Simulation summary

Crystal; Symmetry; Functional; Remark; Formation energy [eV per atom]
rhombohedral B2Al2P3Sb; R3m, no. 160; r2SCAN+rVV10; doubtful: it includes the strain energy of another functional's geometry; -0.09
tetragonal LaPdMnGe2; I-4m2, no. 119; SevenNet-0 (machine-learned potential); -; -0.67
trigonal Zr2SnS6; P-3m1, no. 164; r2SCAN+rVV10; -; -1.45
LaIrP; I41md; r2SCAN+SOC; -; -1.32
rhombohedral MgSc2SiO6; R3, no. 146; RPA@r2SCAN; -; -3.38
monoclinic MgZn4Se3Te2; Cm, no. 8; PBEsol+D3; doubtful: it includes the strain energy of another functional's geometry; -0.53
cubic Sr3InO; Pm-3m, no. 221; HSE06 hybrid DFT; -; -1.31
hexagonal TiPtSi; P-62m, no. 189; r2SCAN+rVV10; doubtful: it includes the strain energy of another functional's geometry; -1.04
monoclinic TaVIr10; C2/m, no. 12; LAK; doubtful: it includes the strain energy of another functional's geometry; -0.41
LaHf3; Cmmm; BEEF-vdW; -; 0.28
W2Ti2Te5Se3; Pm; r2SCAN+rVV10; -; -0.57
tetragonal Rb2SBr4; I4/mmm, no. 139; GGA-PBEsol; -; -1.13